Calculated properties

According to HSE06-D3(BJ)//r2SCAN+rVV10 with a ωB97M-V cluster correction, the etch step (*O)3SiF + CF4(g) → (*O)2SiF2 + *OCF3 (CF4 breaking the Si-O back bond) on SiO2 (amorphous, OH surface density 4.1/nm²) (at the Si atom initially bonded to one F (1.58 Å) and three O (1.60, 1.61, 1.63 Å), 1.63 Å bond cleaved, 1.45 nm² surface cell) (remark: not checked against measurements; one patch of a glass that a learned potential made; one site of one small amorphous model; the reference surface relaxed to a lower form; the surface is metastable, as it has a lower form) has an adsorption energy E_ads before reaction (negative = exothermic) of -0.27 eV and a ΔE_rxn from isolated reactants to product of -1.38 eV.
According to RPBE//r2SCAN+rVV10, the etch step (*N)2SiF2 + HCl(g) → (*N)SiClF2 + *NH (HCl breaking the Si-N back bond; once the site has reacted with 1 HF) on amorphous Si3N4 functionalized with NH2 (4.3/nm²) and NH (4.3/nm²) (site: Si, initial bonds: F 1.59 Å, F 1.61 Å, N 1.73 Å, N 1.75 Å, bond broken: 1.73 Å, cell area: 1.16 nm²) (remark: not checked against measurements; a proton is already shared or passed in the adsorbed state; one patch of a glass that a learned potential made; one site of one small amorphous model; the surface is metastable, as it has a lower form) has an adsorption energy E_ads before reaction (negative = exothermic) of -0.36 eV.
At the RPBE//r2SCAN+rVV10 level, the etch step COF2(g) → COF (on 1 Ge) + F (on 1 Ge) (COF2 breaking its C-F bond) on bare Ge(111), with adatoms and rest atoms (2×2) (in-plane cell area of 1.66 nm²) (remark: not checked against measurements) shows an adsorption energy E_ads before reaction (negative = exothermic) of 0.09 eV and a ΔE_rxn from isolated reactants to product of -1.02 eV.
At the RPBE//r2SCAN+rVV10 level, the reaction Zr(NEtMe)4 → Zr(NEtMe)3* + NEtMe* (dissociative adsorption) on clean Si(100) with a buckled-dimer p(2×2) reconstruction (simulation cell of area 1.18 nm²) (remark: not checked against measurements) shows an adsorption energy E_ads of the reactant (negative = exothermic) of -1.04 eV, a reaction energy ΔE_r with respect to the isolated reactants of -0.46 eV and a reaction energy from the separated reactants to the product, at the best site found of -1.86 eV.
According to RPBE//r2SCAN+rVV10, the etch step H2O2(g) → H2O (near the surface, with no covalent bond to it) + O (on its neighbour Si and a further Si), with the surface's Si-Si parted (the first reaction of H2O2 near the Ge-Si back bond of (*Si)2(*SiH)GeH) on H-terminated Si0.5Ge0.5(100)-(2×1) surface with one H per dimer atom (near the site: one Si atom starts bonded to Si at 2.35, Ge at 2.38, Ge at 2.40, Ge at 2.41 Å, 1.22 nm² cell) (remark: not checked against measurements; one random arrangement of the alloy) has an E_ads before reaction (negative = bound) of 0.12 eV and a reaction energy referenced to the separated reactants of -4.06 eV.
At the HSE06-D3(BJ)//r2SCAN+rVV10 level, the reaction H2S → SH* + H* (dissociative adsorption) on bare InAs(110) (1.57 nm² cell) (remark: not checked against measurements) shows an E_ads before reaction (negative = bound) of -0.88 eV, an energy of reaction, from isolated reactants to product of 0.10 eV and a reaction energy relative to the separated reactants, product at the best site found of -0.92 eV.
According to r2SCAN+rVV10, the ligand transfer F* + AlCl(CH3)2 → Cl* + AlF(CH3)2, which hands Cl to a top Al atom (originally bonded to 5 F) on α-AlF3(01-12) at its fivefold site (1.92 nm² cell) (remark: not checked against measurements) has an E_ads before reaction (negative = bound) of -2.23 eV.
At the r2SCAN+rVV10 level, the etch step *GaF2 + HF(g) → *GaF2-F + H (on 1 As), where F is shared with Ga (HF splitting its H-F bond; once the site has reacted with 2 HF) on bare GaAs(110) (1.35 nm² cell) (remark: not checked against measurements) shows an adsorption energy E_ads before reaction (negative = exothermic) of -0.72 eV and a ΔE_rxn from isolated reactants to product of -0.75 eV.